DFT results

At the HSE06 level, monoclinic Cd3In3As2PSe3 in Cm (carriers: electrons) shows a HSE06 electron effective mass along the lightest direction of 0.07 mₑ, a HSE06 electron effective mass along the heaviest direction of 0.08 mₑ, an assured conduction-band density of states effective mass at the HSE06 level of 0.07 mₑ, a HSE06 Fermi surface complexity factor for electrons of 0.9, an assured electron complexity factor (HSE06) of 0.9 and a min[E_CB2(k) − E_CB1(k)] for k near the CBM (HSE06) of 1.42 eV.

According to HSE06, rhombohedral KAcS2 in R-3m (carriers: electrons) has a HSE06 electron effective mass along the lightest direction of 0.58 mₑ, a HSE06 electron effective mass along the heaviest direction of 0.66 mₑ, an assured conduction-band density of states effective mass at the HSE06 level of 1.43 mₑ, a HSE06 Fermi surface complexity factor for electrons of 3.6, an assured electron complexity factor (HSE06) of 3.6 and a min[E_CB2(k) − E_CB1(k)] for k near the CBM (HSE06) of 2.07 eV.

According to HSE06, monoclinic Sc2Ga4O9 in C2/m (carriers: electrons) has a HSE06 electron effective mass along the lightest direction of 0.34 mₑ, a HSE06 electron effective mass along the heaviest direction of 0.79 mₑ, an assured conduction-band density of states effective mass at the HSE06 level of 0.42 mₑ, a HSE06 Fermi surface complexity factor for electrons of 1, an assured electron complexity factor (HSE06) of 1 and a min[E_CB2(k) − E_CB1(k)] for k near the CBM (HSE06) of 0.63 eV.

According to HSE06, SbO(AsO4) in P212121 (carriers: electrons) has a HSE06 electron effective mass along the lightest direction of 0.39 mₑ, a HSE06 electron effective mass along the heaviest direction of 0.46 mₑ, an assured conduction-band density of states effective mass at the HSE06 level of 0.41 mₑ, a HSE06 Fermi surface complexity factor for electrons of 1, an assured electron complexity factor (HSE06) of 1 and a min[E_CB2(k) − E_CB1(k)] for k near the CBM (HSE06) of 1.81 eV.

At the HSE06 level, triclinic Fe11Ti(PO4)8 in P-1 (carriers: electrons) (remark: without spin-orbit coupling) shows a HSE06 electron effective mass along the lightest direction of 14.39 mₑ, a HSE06 electron effective mass along the heaviest direction of 37.64 mₑ, an assured conduction-band density of states effective mass at the HSE06 level of 3.08 mₑ, a HSE06 Fermi surface complexity factor for electrons of 0.1, an assured electron complexity factor (HSE06) of 0.1 and a min[E_CB2(k) − E_CB1(k)] for k near the CBM (HSE06) of 0.00 eV.

According to HSE06, monoclinic ScGa2RhO6 in P2_1/m (carriers: electrons) has a HSE06 electron effective mass along the lightest direction of 0.77 mₑ, an assured conduction-band density of states effective mass at the HSE06 level of 3.23 mₑ, a HSE06 Fermi surface complexity factor for electrons of 3.9, an assured electron complexity factor (HSE06) of 3.9, a min[E_CB2(k) − E_CB1(k)] for k near the CBM (HSE06) of 0.19 eV and a smallest HSE06 direct gap between the first and second conduction bands near the band edge (up to 5 eV) of 0.19 eV.

At the HSE06 level, rhombohedral Si2O3Cl2 in R-3 (carriers: electrons) shows a HSE06 electron effective mass along the lightest direction of 0.47 mₑ, a HSE06 electron effective mass along the heaviest direction of 0.54 mₑ, an assured conduction-band density of states effective mass at the HSE06 level of 0.51 mₑ, a HSE06 Fermi surface complexity factor for electrons of 1, an assured electron complexity factor (HSE06) of 1 and a min[E_CB2(k) − E_CB1(k)] for k near the CBM (HSE06) of 1.03 eV.

According to HSE06, monoclinic Ga5IrSi3O15 in P2_1/m (carriers: both) has a HSE06 electron effective mass along the lightest direction of 0.36 mₑ, a HSE06 electron effective mass along the heaviest direction of 0.44 mₑ, an assured conduction-band density of states effective mass at the HSE06 level of 0.40 mₑ, a HSE06 Fermi surface complexity factor for electrons of 1, an assured electron complexity factor (HSE06) of 1 and a min[E_CB2(k) − E_CB1(k)] for k near the CBM (HSE06) of 0.84 eV.

At the HSE06 level, monoclinic SrSi4O9 in P2_1 (carriers: electrons) shows a HSE06 electron effective mass along the lightest direction of 0.48 mₑ, a HSE06 electron effective mass along the heaviest direction of 0.51 mₑ, an assured conduction-band density of states effective mass at the HSE06 level of 0.49 mₑ, a HSE06 Fermi surface complexity factor for electrons of 1, an assured electron complexity factor (HSE06) of 1 and a min[E_CB2(k) − E_CB1(k)] for k near the CBM (HSE06) of 1.4 eV.

At the HSE06 level, monoclinic BaMg2CdAl2Ge2O10F2 in C2 (carriers: electrons) shows a HSE06 electron effective mass along the lightest direction of 0.41 mₑ, a HSE06 electron effective mass along the heaviest direction of 0.45 mₑ, an assured conduction-band density of states effective mass at the HSE06 level of 0.42 mₑ, a HSE06 Fermi surface complexity factor for electrons of 1, an assured electron complexity factor (HSE06) of 1 and a min[E_CB2(k) − E_CB1(k)] for k near the CBM (HSE06) of 1.61 eV.